Simulation summary

PbBi2HfO6 in R3 by DFT (PBEsol) => volume 15.5 Å³/atom